r²SCAN with HSE06 band edges predicts that a substitutional manganese impurity at the magnesium site (Mn_Mg) in tilasite (CaMg(AsO4)F) has a zero phonon line (electron capture at charge +1) of 3.25 eV, a relaxation energy (electron capture at charge +1) of 1.43 eV, a mean phonon energy (electron capture at charge +1) of 71 meV, a lower bound on the Huang Rhys factor (electron capture at charge +1) of 20.1, a classical barrier to nonradiative capture (electron capture at charge +1) of 0.58 eV and an emission peak if radiative (electron capture at charge +1) of 1.83 eV.